Computed values

## the third transition state in the aqueous cleavage of the Al-N bond of AlCl2(H2O)-NHAl(OH)2(H2O) (a cluster model of AlN) by HF2⁻, 3 further explicit waters, etchant at 1 mol/L, a path on which the metal first binds the new group; at this point: Al-N breaks
ωB97M-V/SMD//B3LYP-D4 results
Al-N Wiberg bond order (bond to the leaving group): 0.06
partial charge on the central Al from IAO population analysis: 1.25 e
IAO charge q(N) of the leaving atom: -1.09 e